At the LAK on r2SCAN geometries level, an O atom (bonded to 2 In, 1 Ga and 1 Zn; 2.78 Å from the defect) at an O vacancy holding one H (charge -1; as H on metal; the missing O was bonded to 1 Ga and 2 Zn; nearest metals Zn at 1.6 Å, Ga at 1.6 Å, Zn at 2.6 Å, Zn at 2.7 Å and Zn at 3.4 Å) in amorphous In-Ga-Zn-O (In:Ga:Zn = 2:1:1) (remark: such values missed their lab check; a learned potential made the glass; it may ionize in a larger cell; metals trap two of the electrons, and in HSE06 such forms are almost never as stable as charge +1; the sign means little, as η is near 1) shows a quadrupole coupling C_Q of ¹⁷O of -3.52 MHz.
According to ωB97X-D3(BJ), the gas-phase TS for protolytic formation of SiBrCl3 from SiCl4 and HBr with release of HCl (on the S = 0 spin surface) has a magnitude of the imaginary frequency of 423 cm-1 and a total Hirshfeld charge on the first reactant's atoms of 0.03 e.
According to r2SCAN with HSE06 band edges, aluminum replacing lanthanum (Al_La) in hexagonal lanthanum(III) oxide (remark: a further charge may be stable) has a lowest stable charge of -1 e.
At the r2SCAN meta-GGA level, an additional molybdenum atom in the amorphous Sc2O3 matrix (charge q = +3, E_F − E_VBM = E_g/2, mean of the per-cell minimum-energy sites) (remark: not checked against measurements; a learned potential made the glass) shows a solution energy (against bulk Mo) of -0.50 eV and a solution energy (against a free Mo atom) of -6.12 eV.
At the DD-r2SCAN level, the iron–nitrogen complex (Fe_Ga–N_i) in wurtzite gallium mononitride (P6_3mc) (total magnetic moment 3 μB for q = +1 and 4 μB for q = 0, metastable configuration at q = +1) (remark: may be a broken-symmetry spin state) shows a mass-weighted displacement ΔQ between the charge states (+1/0) of 1.46 amu^½ Å and a largest displacement of an atom between the charge states (+1/0) of 0.08 Å.
According to ωB97X-D3(BJ), the gas-phase ligand exchange Nb(CH3O)5 + AlCl3 → Nb(CH3O)4Cl + Al(CH3O)Cl2 has a reaction entropy at 298 K and 1 bar of 9.5 J/(mol K) and a zero-point contribution to the reaction enthalpy of 2.5 kJ/mol.
According to RPBE//r2SCAN+rVV10, the ligand transfer F* + BCl3 → Cl* + BFCl2, which hands Cl to a top Hf atom (originally bonded to 6 F; already with 1 Cl in place of as many F) on (100) facet of HfF4 (surface area of 1.52 nm² per cell) (remark: r2SCAN+rVV10 missed its lab check on barriers; no saddle was found) has an activation barrier (from the adsorbed state) of -0.41 eV.
At the LAK ΔSCF on r2SCAN geometries level, an In atom (neighbours O at 2.12, 2.12, 2.15, 2.20, 2.23 and 2.38 Å; nearest metal Ga at 3.07 Å; 2.59 Å from the defect) at interstitial H (charge +1; as a hydroxyl; nearest metals Ga at 2.4 Å, Ga at 2.5 Å, In at 2.6 Å, Ga at 2.9 Å and In at 3.3 Å) in a-In-Ga-O (cation ratio In:Ga = 1:2) (remark: not checked against measurements; a learned potential made the glass; includes a lasting rearrangement of the glass; without the cell's charged background, about 0.2 eV higher per unit of positive charge) shows a core-level In 3d binding-energy shift (relative to its element's mean in the defect-free film) of -0.22 eV.
According to r2SCAN meta-GGA, an additional phosphorus atom in the amorphous Zr41Si11N48 matrix (relaxed from the largest voids, site-averaged) (remark: this method missed its lab check; a learned potential made the glass; single hops understate the barrier to diffusion) has a barrier of the easiest single hop of 0.95 eV and a solution energy at the easiest hop's saddle (against bulk P) of 0.57 eV.
At the r2SCAN+rVV10 level, an unsupported (010) nanosheet of 10 cation layers taken from the θ polymorph of Al2O3 (C2/m) (3 adsorbed H2O per face per 64 Å² surface unit cell, indices based on a 11.8 × 2.9 × 5.6 Å unit cell) (remark: the same calculation in HSE06 missed its lab check; sensitive to the arrangement of H; the k-mesh can miss a band edge) shows an ionisation energy (from the bulk band edge, mean of both faces) of 7.40 eV.
According to DFT (PBEsol), Co substituting for Al at the Σ5 (210)[001] symmetric tilt grain boundary in CsCl-type RuAl (one solute atom per 1.19 nm²) (remark: not checked against measurements) has a Rice-Wang change in the work of separation per solute atom (negative if embrittling) (solute at its most stable site on either fracture surface) of 0.29 eV.
At the harmonic transition-state theory on optB88-vdW//rev-vdW-DF2 level, the elementary step CH3NCH2* + * → CH2NCH2* + H* on Pt(111) (remark: the same calculation in rev-vdW-DF2 missed its lab check on barriers) shows a log10 of the forward rate constant in s⁻¹ (200 °C) of 6.6, a log10 of the forward rate constant in s⁻¹ (300 °C) of 7.8, a log10 of the forward rate constant in s⁻¹ (400 °C) of 8.6, a log10 of the backward rate constant in s⁻¹ (300 °C, per site at unit coverages) of 7.2 and a log10 of the reaction probability per collision from the gas (300 °C) of 0.0.
At the r2SCAN ΔSCF on HSE06 geometries level, a Si atom (bonded to 2 Si at 2.33 to 2.34 Å, 1 Al at 2.37 Å and 1 Ge at 2.44 Å; bonded to the added Al; 1.7 Å into the Si0.75Ge0.25 from the Si0.75Ge0.25/SiO2 interface at the channel's upper face) at a Si dangling bond (backed by one Ge, one O and one Si) with Al in place of the Si (charge 0; 0.7 Å into the Si0.75Ge0.25 from the Si0.75Ge0.25/SiO2 interface at the channel's upper face) in a stack of HfO2/SiO2 gate stack on Si0.75Ge0.25(001) biaxially strained to Si (remark: atoms' shifts narrowly missed their lab check; one small model of the interface; the alloy is an ordered stand-in; the frozen core made Si's shifts 12% too large in test molecules) shows a core-level Si 2p binding-energy shift (relative to the mean line inside the Si0.75Ge0.25 without the defect) of -0.42 eV.
According to r2SCAN+rVV10, a shorted capacitor of polar (Pca21) ZrO2 (001) between Mo(110) electrodes (8 cation planes thick, bcc Mo strained to fit the film, abrupt single-domain model, polarization counted from cubic fluorite, with 1/2 O removed for each outermost cation at its top interface, polarized away from the top interface, at the interface that the polarization points toward) (remark: not checked against measurements; the film reconstructed here) has an areal density of contacts from the film's O to the electrode's Mo of 12.5 per nm², a shortest length of contacts from the film's O to the electrode's Mo of 2.09 Å, a mean length of contacts from the film's O to the electrode's Mo of 2.18 Å, an areal density of contacts from the film's Zr to the electrode's Mo of 27.5 per nm², a shortest length of contacts from the film's Zr to the electrode's Mo of 2.79 Å and a mean length of contacts from the film's Zr to the electrode's Mo of 3.21 Å.
At the rev-vdW-DF2 level, Si3H8 on silicon-terminated tetragonal WSi2(112) with a pre-existing CO coverage of 9.6 per nm² (in-plane cell area 1.24 nm²) (remark: this method missed its lab check on clean surfaces; the surface itself rearranges; the layer rearranges into a lower form than its reference; the layer has a lower arrangement that the search missed; the search may have missed a lower arrangement of the layer; may include a further rebuilding of the surface; the layer is metastable) shows an adsorption energy (negative if bound) of -0.40 eV and a change in adsorption energy from the clean surface (positive if weaker) of 0.15 eV.
At the DFT-LDA level, a perovskite superlattice with SrTiO3 and SrZrO3 layered parallel to the (001) plane (3/1 cation-layer sequence, fully relaxed, Pc symmetry, pseudocubic axes ordered a ≤ b, 0 K single domain, strain frozen) (remark: the same calculation in r2SCAN+rVV10 missed its lab check; the cell is polar, so this may be a frozen ferroelectric's response; its symmetry isn't settled; omits the quantum motion that keeps real SrTiO3 non-polar) shows a lowest principal static permittivity of 95.9, a middle principal static permittivity of 201 and a lower bound on the highest principal static permittivity of 260.
At the detailed balance with unit sticking on r2SCAN+rVV10//rev-vdW-DF2 level, BHCl2 adsorbed on Rh(100) (remark: the same calculation in rev-vdW-DF2 missed its lab check on binding energies) shows a log10 of the desorption rate constant in s⁻¹ (200 °C) of -8.1, a log10 of the desorption rate constant in s⁻¹ (300 °C) of -3.8 and a log10 of the desorption rate constant in s⁻¹ (400 °C) of -0.9.
At the r2SCAN+rVV10 level, a free-standing (-111) film of 6 cation layers cut from monoclinic (P21/c) HfO2 (with 2 H2O taken up on each face per 44 Å² cell) (remark: this method missed its lab check) shows a surface energy (mean of both faces, relative to the crystal and free H2O at 0 K) of 0.35 J/m² and an energy change from the bare film (per H2O taken up, negative if favorable) of -1.566 eV.
At the r2SCAN+rVV10 level, a short-circuited metal-ferroelectric-metal capacitor with (001)-oriented Pca21 Hf0.5Zr0.5O2 and RuAl(110) electrodes (8 cation planes thick, ordered alloy, CsCl-type RuAl strained to fit the film, abrupt single-domain model, polarization counted from cubic fluorite, with 1/2 O added and 1/2 H added for each outermost cation at its top interface, polarized toward the top interface, planes counted from the interface that the polarization points away from) (remark: not checked against measurements) shows a mean cation Bader charge in cation plane 7 of 2.66 e and a mean cation Bader charge in cation plane 8 of 2.55 e.
According to PBEsol ΔSCF on r2SCAN+rVV10 geometries, a C atom (in C11H24N3Zr; bonded to H, 2 C and Zr; one of 5 alike) of reacted ZrCp(NMe2)3 (turned into C11H24N3Zr (with H from the slab, on O)) on amorphous SiO2 surface with OH at an areal density of 4.1 nm⁻² (coverage 0.69 × 10¹⁴ cm⁻²) (remark: not checked against measurements; one small patch, and a learned potential made the glass; the surface is metastable, as it has a lower form; other products may be lower) has a core-level C 1s binding-energy shift (relative to C bonded to H, 2 C and Zr in gaseous ZrCp(NMe2)3) of -0.12 eV.
At the optB88-vdW//rev-vdW-DF2 level, the reaction Ir(hfac)(CO)2* → Ir(hfac)(CO)* + CO* on Ir(111) precovered with 4.3 C2H5 per nm² (1.61 nm² cell, hfac: hexafluoroacetylacetonate) (remark: the same calculation in rev-vdW-DF2 missed its lab check on clean surfaces' barriers; any barrier to entering the layer is left out) shows an energy of the transition state relative to the gas-phase reactant of -1.58 eV.
At the HSE06 on r2SCAN geometries level, an H on metal at interstitial H (charge -1) in amorphous In-Ga-Zn-O (In:Ga:Zn = 4:2:3) (remark: such values missed their lab check, which had only other elements; a learned potential made the glass; some sites include a lasting rearrangement of the glass; most sites probably have a lower form) shows a size of the quadrupole coupling C_Q of ²H (mean over 24 sites) of 0.058 MHz, a size of the quadrupole coupling C_Q of ²H (lowest of 24 sites) of 0.034 MHz, a size of the quadrupole coupling C_Q of ²H (highest of 24 sites) of 0.077 MHz, a scatter (1σ) of the size of the quadrupole coupling C_Q of ²H (over 24 sites) of 0.012 MHz and a size of the quadrupole coupling C_Q of ²H (mean over the 6 sites where it's bonded to 1 In and 1 Zn) of 0.066 MHz.
According to binary-encounter-Bethe (BEB) theory on Hartree-Fock orbitals with an ωB97M-V threshold, gaseous GeHMeCl2 (name: dichloro(methyl)germane) (remark: this method missed its lab check) has a peak total electron-impact ionization cross section of 12.3 Å².
According to r2SCAN+rVV10, an individual Zn atom on the (111) surface of Ag has a distance to the nearest Ag atom (at the easiest hop's saddle) of 2.55 Å, a height above the clean surface's outermost atom (at the easiest hop's saddle) of 1.99 Å, a Bader charge (at the easiest hop's saddle) of 0.18 e and a magnitude of its Hirshfeld spin moment (at the easiest hop's saddle) of 0.00 μB.
At the optB88-vdW on rev-vdW-DF2 geometries level, an ordered monolayer of the amine C4H11N (R-NH2 → RNH2*, R = butyl) on unmodified gold (111) (packing density 3.92 molecules/nm², 2 per supercell) (remark: this kind of calculation missed its lab check; such changes were mostly too negative; noisy by about 0.05 eV; without the herringbone reconstruction; not every molecule is bonded to the surface) shows a change in work function on coating of -1.84 eV.
According to ωB97X-D3(BJ), the gas-phase abstraction Rh(EtCp)(cod) + CH3 → Rh(cyclo[C(CHCH3)CHCHCHCH])(cod) + CH4 (cod: 1,5-cyclooctadiene) has a C-H distance (new bond in the second product) of 1.10 Å, a C-H Mayer bond order (new bond in the second product) of 1.00 and a Hirshfeld charge on the C in the second product of -0.17 e.
According to DFT (PBEsol), an individual H atom on the (0001) surface of Hf has a distance to the nearest Hf atom (at the easiest hop's saddle) of 2.02 Å, a height above the clean surface's outermost atom (at the easiest hop's saddle) of 1.26 Å and a magnitude of its Hirshfeld spin moment (at the easiest hop's saddle) of 0.00 μB.
At the r2SCAN+rVV10 with HSE06 band edges level, Er on Cd's site in zinc-blende CdTe (F-43m) (remark: this method missed its lab check) shows a highest stable charge of 1 e and a lowest stable charge of 0.00 e.
According to DFT (PBEsol), the band of the rock of CH3 bonded to C (mixed with the skeletal bend at CH bonded to two C and N; the 7th highest in wavenumber of 8 such; one mode per cell) at the reacting site after the step SiH3(NiPr2) → SiH3* + NiPr2* on Mo(110) (clean) (in-plane cell area of 1.1 nm²) (remark: not checked against measurements; the product may have lower forms) has an infrared intensity (per cell, field normal to the surface) of 0.9 km/mol.
According to rev-vdW-DF2, the reaction 5 Al(CH3CH(CH2)CH3)3(g) + TiI4(g) → TiAl(s) + 4 Al(CH3CH(CH2)CH3)2I(g) + 7 CH3C(CH2)CH3(g) + 7/2 H2(g) (remark: this method missed its lab check, putting depositions too far uphill) has an electronic reaction energy of 4.12 eV, a reaction free energy with each gas at 1 bar (200 °C) of -3.05 eV, a reaction free energy with each gas at 1 bar (300 °C) of -4.34 eV and a reaction free energy with each gas at 1 bar (400 °C) of -5.63 eV.
At the HSE06 hybrid DFT level, silicon replacing sulfur (Si_S) in S3SeZn4 (P-43m) (atomically ordered alloy, each species in equilibrium with its pure elemental phase) (remark: not checked against measurements) shows a formation energy with Fermi level at valence band top (charge -2) of 8.96 eV.
According to B3LYP-D4/C-PCM, the second TS of Si-N bond breaking in the Si₃N₄ model cluster Si(NH2)2(OH)-NHSiH3 by F⁻ in aqueous solution (1 further explicit water, etchant at 1 mol/L, associative path; at this point: H transfer) has a Si-N distance (bond to the leaving group) of 1.993 Å and a magnitude of the imaginary frequency of 791 cm-1.